IrRhHfMg [F-43m], (111) facet, Rh termination above Hf / DFT-r2SCAN / E_vac − E_F: 4.29 eV